DFT results

MeOH adsorbed on fluorinated monoclinic HfO2(-111), with 18.3 F per nm², coverage 0.76 per nm², intact | r2SCAN+rVV10 (remark: the surface is metastable, as it has a lower form; a bond of the surface opens) | length of the shortest adsorbate-to-surface O-Hf bond 2.24 Å | O-H(ads)···F hydrogen bond length (shortest, H···F) 1.60 Å | largest-magnitude change in C-O bond length on adsorption (signed) 0.033 Å | largest-magnitude change in O-H bond length on adsorption (signed) 0.022 Å | largest-magnitude change in C-H bond length on adsorption (signed) -0.007 Å